Simulation summary

- InGaZnO4 in P2/m, interstitial Ga, with its cations ordered, net spin 1 μB at charge +2 and 0 μB at charge +1, in a metastable form at charge +1: DFT-HSE06 (remark: one charge is never the lowest (negative U); the same atoms are lower as another defect; such barriers missed their lab check, and real ones can be far lower) classical hole capture barrier at charge +1 from the configuration coordinate diagram 0.85 eV
- wurtzite GaN in P63mc, Sc on Ga's site next to interstitial H, net spin 1 μB at charge 0 and 0 μB at charge -1: HISS (remark: one charge is never the lowest (negative U); the pair isn't bound at some charges; such barriers missed their lab check, and real ones can be far lower) classical barrier to electron trapping by the defect in charge state 0, from configuration-coordinate curves 0.15 eV, activation barrier for capture of an electron at charge 0, Marcus model 0.26 eV, classical hole capture barrier at charge -1 from the configuration coordinate diagram 0.50 eV, nonradiative hole capture barrier in the Marcus approximation, charge state -1 before capture 0.15 eV